methylated amorphous SiO2 (a model of SiOCH), with 2.8 Si-CH3 and 1.4 OH per nm², bis(cyclopentadienyl)ruthenium adsorbed, 1.45 nm² cell by r2SCAN+rVV10 (remark: not checked against measurements; one patch of a glass that a learned potential made; the slab may have a lower form) => molecular adsorption energy (negative if bound) -0.77 eV
Si-H/NH-terminated β-Si3N4(0001) (6.0 and 6.0 nm⁻², respectively), HfCl4 adsorbed, supercell area of 1.50 nm² by optB88-vdW//r2SCAN+rVV10 (remark: not checked against measurements) => molecular adsorption energy (negative if bound) -0.73 eV
bare Ru(0001) slab, tricarbonyl(trimethylenemethane)ruthenium adsorbed on a full inhibitor layer of 3-hexyne (bound by hexyne → C6H9* + ½ H2; 3.2 per nm²), less one molecule per cell,, supercell area of 1.57 nm² by rev-vdW-DF2//r2SCAN+rVV10 (remark: not checked against measurements) => molecular adsorption energy (negative if bound) -0.39 eV
bare W(110), (cyclopentadienyl)tris(dimethylamido)hafnium adsorbed on a full inhibitor layer of CF3COOH (bound by CF3COOH → C2OF3* + O* + ½ H2; 3.4 per nm²), 1.48 nm² cell by r2SCAN+rVV10 (remark: not checked against measurements; the adsorbed precursor is ionized, so this holds only at about one per cell) => molecular adsorption energy (negative if bound) -1.31 eV
clean (100) surface of TiN, tricarbonyl(1,3-cyclohexadiene)ruthenium adsorbed on a full inhibitor layer of bis(dimethylamino)dimethylsilane (bound by SiMe2(NMe2)2 → SiC4H12N* + C2H6N*; 1.1 per nm²), less one molecule per cell,, supercell area of 1.78 nm² by rev-vdW-DF2//r2SCAN+rVV10 (remark: not checked against measurements) => molecular adsorption energy (negative if bound) -0.86 eV
OH-terminated amorphous Al2O3 (7.2 OH nm⁻²), MoCl5 adsorbed on a full inhibitor layer of butanoic acid (bound by nPrCOOH + OH* → C4H7O2* + H2O; 4.5 per nm²), less one molecule per cell,, supercell area of 1.11 nm² by HSE06-D3(BJ)//r2SCAN+rVV10 (remark: not checked against measurements; one patch of a glass that a learned potential made; the reference layer relaxed to a lower form; the slab has a lower form) => molecular adsorption energy (negative if bound) -1.47 eV